formula & symmetry & case & theory & remark & vacuum work function [eV] \\
\hline
Co$_{3}$Fe$_{2}$Mn & Cmmm & (010) facet, 6.0 Å film & SOGGA & - & 4.91 \\
Mn$_{2}$ScYCSi$_{2}$ & Cm & (010) facet, 9.2 Å film & DFT-HSE06 & doubtful & 3.79 \\
Mn$_{2}$LuGe$_{2}$ & I4/mmm & (100) facet, 5.8 Å film & DFT-HSE06 & doubtful & 4.19 \\
SnCd$_{2}$Pb$_{2}$Se$_{5}$ & R-3m & (11-20) facet, 6.3 Å film & DFT-PBEsol & - & 4.36 \\
MgSr$_{5}$ & - & (10-10)-oriented film, about 12 Å thick ({11-20} on the underlying hexagonal axes) & DFT-r2SCAN & - & 2.58 \\
MnHf$_{4}$ & I4/m & (110) facet, 10.9 Å film & MS-B86bl & - & 3.55 \\
AuAg2 & Immm & (100) surface, 10.0 Å film & DFT-HSE06 & - & 4.35 \\
W3Al8 & - & (100) film, about 13 Å thick ({320} on the underlying tetragonal axes), with Co for the outermost Al & DFT-r2SCAN & doubtful: the cell isn't fully relaxed & 4.30 \\